r2SCAN predicts that Mg2CdHgTe4 (space group I-4) (+1.5% biaxial strain in the (001) plane) has a volume of 34.8 Å³ per atom.